According to DD-RSH-CAM, Se vacancy in SrBiSe2F (P4/nmm) (site 2c at 0.25 0.25 0.81) (remark: further charges may be stable; By its imaginary polar vibration the perfect crystal would distort at 0 K, and these numbers are for the undistorted form) has a (2+/1+) CTL above the VBM of 0.93 eV, a (2+/1+) CTL below the CBM of 0.00 eV, a (1+/0) CTL above the VBM of 0.93 eV and a donor ionization energy (1+/0) of 0.00 eV.
At the DFT (r2SCAN) level, the B_Al-Li_Al complex in wurtzite aluminum nitride (remark: the host may rearrange around B_Al–Li_Al(+2); the host may rearrange around B_Al–Li_Al(+1)) shows a (2+/1+) CTL above the VBM of -0.54 eV.
According to hybrid DFT (HSE06), Ba_K in K2MgH4 (No. 139) has a (1+/0) CTL above the VBM of 4.08 eV and a donor ionization energy (1+/0) of 0.43 eV.
According to hybrid DFT (HSE06), Co on Zn's site in Cu2ZnSiSe2S2 (C2) has an acceptor ionization energy (0/1-) of 1.62 eV and a (0/1-) CTL below the CBM of 0.44 eV.
At the DD-RSH-CAM level, C_O in CaO2 (calcium peroxide) (No. 15) shows a (2+/0) CTL above the VBM of 3.28 eV and a (2+/0) CTL below the CBM of 4.47 eV.
At the r²SCAN with HSE06 band edges level, Al_Si in BaSiF6 (barium hexafluorosilicate) (No. 166) (remark: further charges may be stable) shows an acceptor ionization energy (0/1-) of 2.63 eV and a (0/1-) CTL below the CBM of 7.53 eV.
According to DFT (r2SCAN), the O_N-H_i complex in sinoite (disilicon dinitride oxide) (remark: the host may rearrange around O_N–H_i(-2)) has a (0/2-) CTL above the VBM of 5.07 eV.
At the hybrid DFT (HSE06) level, Al_Sn in Ag2SnTeSe2 (No. 36) shows an acceptor ionization energy (0/1-) of 0.07 eV and a (0/1-) CTL below the CBM of 0.68 eV.
At the r²SCAN with HSE06 band edges level, Eu_Mg in olivine-type magnesium thioaluminate shows a (1+/0) CTL above the VBM of 1.58 eV and a donor ionization energy (1+/0) of 2.48 eV.
At the r²SCAN with HSE06 band edges level, v_Sr in Sr2In2O5 (No. 12) (remark: further charges may be stable) shows a (2+/0) CTL above the VBM of 0.38 eV, a (2+/0) CTL below the CBM of 2.65 eV, a (1-/2-) CTL above the VBM of 1.25 eV and a (1-/2-) CTL below the CBM of 1.78 eV.
According to hybrid DFT (HSE06), Te_i in wurtzite zinc telluride has a (1+/0) CTL above the VBM of 0.34 eV, a donor ionization energy (1+/0) of 2.01 eV, a (0/2-) CTL above the VBM of 2.19 eV and a (0/2-) CTL below the CBM of 0.15 eV.
According to r²SCAN with HSE06 band edges, H_i in CdGaAsS (No. 160) has a (1+/1-) CTL above the VBM of 1.28 eV and a (1+/1-) CTL below the CBM of 0.11 eV.